Relaxed structures from a DFT study of interstitial O at the threading edge (a-type) dislocation in SiC (P63mc)

They can include metastable forms and reference structures, such as a clean host or a free molecule. Learned potentials proposed many of the starting structures, and made any amorphous part.

The defect in the perfect supercell (C240OSi240, charge -2), relaxed in r2SCAN:
481
Lattice="15.3883 -15.992 0 15.3883 15.992 0 0 0 10.0766" pbc="T T T"
Si 6.156 -5.338 0
Si 4.62 -2.68 0
Si 7.692 -2.667 -0.001
Si 26.161 -2.666 -0.001
Si 13.848 7.992 -0.001
Si 16.926 7.993 0
Si 20.005 7.992 -0.001
Si 12.308 10.654 0
Si 15.387 10.655 0.001
Si 18.465 10.655 0.001
Si 13.844 13.312 0
Si 16.926 13.317 0
Si 16.926 -13.323 0.076
Si 3.125 -0.058 0.096
Si 15.338 15.934 0.096
C 13.848 -13.324 1.875
C 12.311 -10.66 1.884
C 15.38 -10.644 1.875
C 18.472 -10.644 1.875
C 7.695 -8 1.887
C 10.772 -7.996 1.886
C 13.846 -7.989 1.883
C 16.927 -7.989 1.882
C 20.008 -7.989 1.883
C 6.157 -5.338 1.889
C 9.232 -5.332 1.887
C 12.308 -5.327 1.886
C 15.387 -5.327 1.885
C 18.466 -5.327 1.885
C 21.544 -5.328 1.886
C 24.62 -5.332 1.887
C 4.621 -2.677 1.89
C 7.695 -2.668 1.889
C 10.771 -2.665 1.887
C 13.849 -2.664 1.886
C 16.927 -2.663 1.886
C 20.005 -2.664 1.886
C 23.083 -2.665 1.887
C 26.159 -2.668 1.889
C 6.157 -0.004 1.888
C 9.233 -0.001 1.888
C 12.309 0 1.887
C 15.387 0 1.887
C 18.465 0 1.887
C 21.543 0 1.887
C 24.62 -0.001 1.887
C 27.695 -0.004 1.888
C 4.617 2.668 1.875
C 7.692 2.664 1.886
C 10.77 2.664 1.887
C 13.848 2.664 1.887
C 16.927 2.664 1.887
C 20.006 2.664 1.887
C 23.084 2.664 1.887
C 26.162 2.664 1.886
C 6.154 5.332 1.884
C 9.23 5.329 1.887
C 12.309 5.328 1.887
C 15.387 5.328 1.888
C 18.466 5.328 1.888
C 21.544 5.328 1.887
C 24.622 5.329 1.886
C 7.694 7.996 1.886
C 10.77 7.992 1.887
C 13.848 7.991 1.888
C 16.927 7.991 1.889
C 20.006 7.991 1.888
C 12.307 10.654 1.889
C 15.386 10.654 1.89
C 18.466 10.654 1.89
C 13.844 13.315 1.89
C 16.927 13.313 1.886
C 16.927 -13.274 1.955
C 3.102 -0.026 1.955
C 15.362 15.966 1.955
Si 15.383 -14.208 2.522
Si 13.854 -11.549 2.514
Si 16.926 -11.505 2.521
Si 9.235 -8.887 2.518
Si 12.312 -8.885 2.516
Si 15.385 -8.876 2.514
Si 18.469 -8.876 2.513
Si 21.542 -8.884 2.516
Si 7.695 -6.223 2.52
Si 10.771 -6.22 2.518
Si 13.847 -6.216 2.516
Si 16.926 -6.216 2.516
Si 20.006 -6.216 2.516
Si 23.082 -6.22 2.518
Si 6.156 -3.561 2.523
Si 9.232 -3.555 2.52
Si 12.309 -3.552 2.518
Si 15.387 -3.552 2.517
Si 18.466 -3.552 2.517
Si 21.545 -3.552 2.518
Si 24.622 -3.555 2.52
Si 1.538 -0.909 2.539
Si 4.635 -0.906 2.549
Si 7.693 -0.89 2.521
Si 10.769 -0.888 2.519
Si 13.848 -0.888 2.518
Si 16.926 -0.888 2.517
Si 20.005 -0.888 2.518
Si 23.083 -0.888 2.519
Si 26.16 -0.89 2.521
Si 29.218 -0.906 2.549
Si 3.082 1.784 2.523
Si 6.149 1.775 2.518
Si 9.229 1.776 2.519
Si 12.308 1.776 2.519
Si 15.387 1.776 2.518
Si 18.466 1.776 2.518
Si 21.545 1.776 2.518
Si 24.625 1.776 2.518
Si 27.704 1.776 2.518
Si 4.61 4.443 2.514
Si 7.689 4.44 2.517
Si 10.768 4.44 2.518
Si 13.847 4.44 2.518
Si 16.926 4.44 2.519
Si 20.005 4.44 2.518
Si 23.084 4.44 2.518
Si 26.164 4.44 2.517
Si 9.23 7.105 2.518
Si 12.309 7.105 2.519
Si 15.387 7.105 2.52
Si 18.466 7.105 2.52
Si 21.545 7.104 2.519
Si 10.77 9.769 2.52
Si 13.848 9.769 2.521
Si 16.926 9.769 2.522
Si 20.005 9.768 2.521
Si 12.309 12.431 2.522
Si 15.387 12.433 2.524
Si 18.466 12.433 2.524
C 15.372 -14.206 4.392
C 13.851 -11.547 4.41
C 16.926 -11.486 4.377
C 9.234 -8.888 4.412
C 12.309 -8.883 4.41
C 15.383 -8.868 4.407
C 18.469 -8.868 4.407
C 21.542 -8.883 4.411
C 7.695 -6.225 4.414
C 10.771 -6.22 4.412
C 13.846 -6.213 4.411
C 16.926 -6.212 4.41
C 20.006 -6.213 4.411
C 23.081 -6.22 4.412
C 6.158 -3.562 4.416
C 9.232 -3.556 4.414
C 12.309 -3.552 4.412
C 15.386 -3.55 4.411
C 18.465 -3.55 4.411
C 21.543 -3.552 4.412
C 24.619 -3.556 4.414
C 1.537 -0.917 4.41
C 4.632 -0.904 4.42
C 7.695 -0.892 4.415
C 10.771 -0.889 4.414
C 13.848 -0.889 4.413
C 16.926 -0.888 4.412
C 20.004 -0.888 4.412
C 23.081 -0.889 4.413
C 26.156 -0.892 4.415
C 29.219 -0.904 4.42
C 3.091 1.786 4.392
C 6.152 1.774 4.413
C 9.231 1.775 4.413
C 12.308 1.776 4.413
C 15.387 1.776 4.412
C 18.465 1.776 4.412
C 21.544 1.776 4.412
C 24.621 1.775 4.412
C 27.699 1.774 4.413
C 4.612 4.445 4.41
C 7.691 4.44 4.412
C 10.769 4.439 4.413
C 13.848 4.439 4.413
C 16.926 4.439 4.413
C 20.005 4.439 4.413
C 23.083 4.439 4.413
C 26.162 4.44 4.412
C 9.23 7.104 4.412
C 12.308 7.103 4.413
C 15.387 7.103 4.414
C 18.465 7.103 4.414
C 21.544 7.103 4.413
C 10.769 9.767 4.414
C 13.847 9.766 4.415
C 16.926 9.767 4.416
C 20.005 9.766 4.415
C 12.306 12.43 4.416
C 15.385 12.431 4.418
C 18.467 12.431 4.418
Si 16.926 -13.283 4.938
Si 13.854 -13.329 5.037
Si 12.316 -10.661 5.036
Si 15.388 -10.645 5.035
Si 18.464 -10.645 5.035
Si 10.772 -7.998 5.036
Si 13.847 -7.992 5.035
Si 16.926 -7.991 5.033
Si 20.005 -7.991 5.035
Si 6.155 -5.334 5.04
Si 9.232 -5.332 5.038
Si 12.308 -5.328 5.037
Si 15.387 -5.327 5.035
Si 18.465 -5.327 5.035
Si 21.544 -5.328 5.037
Si 24.62 -5.332 5.038
Si 4.617 -2.672 5.047
Si 7.692 -2.668 5.039
Si 10.769 -2.667 5.038
Si 13.848 -2.665 5.036
Si 16.926 -2.666 5.036
Si 20.005 -2.665 5.036
Si 23.083 -2.667 5.037
Si 26.16 -2.668 5.039
Si 0.007 0.002 5.015
Si 3.068 0.002 5.015
Si 6.154 -0.002 5.046
Si 9.229 -0.001 5.039
Si 12.309 0 5.038
Si 15.387 0 5.037
Si 18.466 0 5.037
Si 21.544 0 5.037
Si 24.623 -0.001 5.039
Si 27.699 -0.003 5.045
Si 4.61 2.663 5.037
Si 7.687 2.66 5.038
Si 10.768 2.662 5.037
Si 13.847 2.662 5.037
Si 16.926 2.663 5.037
Si 20.005 2.662 5.037
Si 23.085 2.662 5.037
Si 26.165 2.66 5.037
Si 6.148 5.33 5.036
Si 9.228 5.328 5.037
Si 12.307 5.328 5.038
Si 15.387 5.329 5.038
Si 18.465 5.329 5.038
Si 21.545 5.328 5.038
Si 24.624 5.328 5.037
Si 7.692 7.994 5.036
Si 10.768 7.991 5.038
Si 13.847 7.991 5.039
Si 16.926 7.992 5.039
Si 20.005 7.991 5.039
Si 23.084 7.991 5.038
Si 12.309 10.657 5.04
Si 15.385 10.659 5.042
Si 18.467 10.659 5.042
Si 13.846 13.319 5.047
Si 16.926 13.319 5.046
C 16.927 -13.189 6.747
C 13.858 -13.329 6.928
C 12.31 -10.661 6.923
C 15.379 -10.641 6.921
C 18.474 -10.641 6.921
C 10.771 -7.997 6.925
C 13.845 -7.986 6.923
C 16.927 -7.987 6.922
C 20.009 -7.986 6.923
C 6.157 -5.339 6.928
C 9.232 -5.333 6.926
C 12.308 -5.327 6.924
C 15.387 -5.326 6.923
C 18.467 -5.326 6.923
C 21.546 -5.327 6.925
C 24.621 -5.333 6.926
C 4.616 -2.677 6.932
C 7.692 -2.668 6.928
C 10.77 -2.665 6.926
C 13.848 -2.664 6.925
C 16.927 -2.663 6.924
C 20.005 -2.664 6.925
C 23.083 -2.665 6.926
C 26.161 -2.667 6.928
C 3.114 -0.033 6.885
C 6.156 0 6.931
C 9.233 -0.001 6.927
C 12.31 0 6.926
C 15.388 0 6.925
C 18.466 0 6.925
C 21.544 0 6.925
C 24.621 -0.001 6.927
C 27.698 0.001 6.931
C 30.74 -0.032 6.884
C 4.607 2.662 6.929
C 7.691 2.665 6.925
C 10.769 2.664 6.926
C 13.848 2.664 6.926
C 16.927 2.664 6.926
C 20.005 2.664 6.926
C 23.084 2.664 6.926
C 26.163 2.665 6.925
C 6.155 5.33 6.923
C 9.231 5.328 6.925
C 12.309 5.327 6.926
C 15.387 5.327 6.926
C 18.466 5.327 6.926
C 21.544 5.327 6.926
C 24.622 5.328 6.924
C 7.694 7.996 6.925
C 10.77 7.991 6.926
C 13.848 7.991 6.927
C 16.927 7.99 6.927
C 20.005 7.991 6.927
C 23.083 7.992 6.926
C 12.308 10.653 6.928
C 15.388 10.653 6.929
C 18.465 10.653 6.929
C 13.849 13.314 6.932
C 16.927 13.321 6.936
Si 1.539 0.947 7.055
Si 15.414 -12.428 7.534
Si 18.439 -12.429 7.534
Si 13.848 -9.767 7.548
Si 16.926 -9.771 7.548
Si 20.005 -9.767 7.548
Si 12.32 -12.44 7.555
Si 10.774 -9.777 7.553
Si 9.232 -7.108 7.556
Si 12.309 -7.103 7.555
Si 15.386 -7.104 7.553
Si 18.466 -7.104 7.553
Si 21.544 -7.104 7.555
Si 4.616 -4.449 7.555
Si 7.692 -4.445 7.556
Si 10.769 -4.442 7.554
Si 13.847 -4.442 7.554
Si 16.927 -4.442 7.552
Si 20.005 -4.442 7.554
Si 23.084 -4.442 7.554
Si 26.161 -4.445 7.556
Si 3.08 -1.769 7.561
Si 6.146 -1.776 7.558
Si 9.229 -1.776 7.557
Si 12.307 -1.776 7.556
Si 15.387 -1.776 7.556
Si 18.466 -1.776 7.556
Si 21.546 -1.776 7.556
Si 24.624 -1.776 7.557
Si 27.707 -1.776 7.558
Si 4.598 0.875 7.558
Si 7.689 0.887 7.553
Si 10.768 0.886 7.556
Si 13.848 0.887 7.554
Si 16.926 0.886 7.555
Si 20.006 0.887 7.554
Si 23.085 0.886 7.556
Si 26.165 0.887 7.553
Si 29.255 0.875 7.558
Si 6.145 3.552 7.554
Si 9.226 3.552 7.556
Si 12.308 3.552 7.557
Si 15.387 3.553 7.557
Si 18.467 3.553 7.557
Si 21.545 3.552 7.557
Si 24.627 3.553 7.556
Si 7.69 6.215 7.554
Si 10.769 6.215 7.554
Si 13.847 6.215 7.556
Si 16.927 6.215 7.555
Si 20.006 6.215 7.556
Si 23.085 6.215 7.554
Si 9.233 8.884 7.556
Si 12.308 8.881 7.558
Si 15.389 8.882 7.558
Si 18.465 8.882 7.559
Si 21.545 8.881 7.558
Si 13.849 11.543 7.555
Si 16.926 11.545 7.559
Si 15.385 14.223 7.561
O 1.536 1.447 8.609
C 12.314 -12.44 9.448
C 10.771 -9.773 9.449
C 13.846 -9.768 9.444
C 16.926 -9.766 9.445
C 20.006 -9.768 9.444
C 12.308 -7.104 9.449
C 15.386 -7.103 9.448
C 18.466 -7.103 9.448
C 21.544 -7.104 9.449
C 13.847 -4.439 9.449
C 16.926 -4.439 9.449
C 20.005 -4.439 9.449
C 6.15 3.552 9.448
C 7.692 6.219 9.449
C 15.401 -12.439 9.45
C 18.451 -12.44 9.45
C 9.232 -7.109 9.451
C 4.619 -4.456 9.452
C 7.693 -4.445 9.452
C 10.769 -4.441 9.45
C 23.082 -4.441 9.45
C 26.159 -4.445 9.452
C 3.086 -1.797 9.459
C 6.154 -1.782 9.454
C 9.231 -1.777 9.452
C 12.309 -1.776 9.451
C 15.387 -1.776 9.45
C 18.465 -1.776 9.45
C 21.544 -1.776 9.451
C 24.622 -1.777 9.452
C 27.698 -1.781 9.453
C 4.6 0.879 9.457
C 7.69 0.888 9.451
C 10.769 0.888 9.451
C 13.847 0.888 9.45
C 16.926 0.889 9.45
C 20.004 0.888 9.45
C 23.083 0.888 9.451
C 26.162 0.888 9.45
C 29.252 0.879 9.457
C 9.229 3.552 9.451
C 12.308 3.552 9.451
C 15.387 3.552 9.451
C 18.465 3.552 9.451
C 21.544 3.552 9.451
C 24.623 3.552 9.45
C 10.769 6.216 9.45
C 13.847 6.215 9.451
C 16.926 6.215 9.451
C 20.004 6.215 9.451
C 23.083 6.216 9.45
C 9.232 8.883 9.451
C 12.308 8.878 9.452
C 15.387 8.878 9.453
C 18.466 8.877 9.453
C 21.545 8.878 9.452
C 13.844 11.536 9.452
C 16.926 11.539 9.454
C 15.379 14.195 9.459
C 1.537 0.815 9.877
Si 13.863 -13.327 10.066
Si 12.313 -10.664 10.071
Si 15.388 -10.662 10.066
Si 18.464 -10.663 10.066
Si 7.695 -7.999 10.075
Si 10.772 -7.997 10.073
Si 13.848 -7.995 10.071
Si 16.926 -7.995 10.07
Si 20.005 -7.995 10.071
Si 9.231 -5.332 10.075
Si 12.308 -5.329 10.074
Si 15.386 -5.329 10.073
Si 18.466 -5.329 10.073
Si 21.544 -5.329 10.074
Si 24.621 -5.332 10.075
Si 10.768 -2.664 10.075
Si 13.847 -2.664 10.074
Si 16.926 -2.664 10.074
Si 20.005 -2.664 10.074
Si 23.084 -2.664 10.075
Si 6.149 -0.002 10.075
Si 9.227 0 10.075
Si 12.307 0 10.075
Si 15.386 0 10.074
Si 18.465 0 10.074
Si 21.545 0 10.075
Si 24.625 0 10.075
Si 27.704 -0.002 10.075
Si 4.601 2.665 10.066
Si 7.686 2.665 10.074
Si 10.767 2.665 10.075
Si 13.847 2.665 10.075
Si 16.926 2.665 10.075
Si 20.006 2.665 10.075
Si 23.085 2.665 10.074
Si 26.166 2.665 10.073
Si 6.15 5.328 10.071
Si 9.228 5.328 10.074
Si 12.308 5.328 10.075
Si 15.386 5.328 10.075
Si 18.465 5.328 10.075
Si 21.544 5.328 10.075
Si 24.624 5.328 10.074
Si 7.692 7.995 10.073
Si 10.769 7.993 10.075
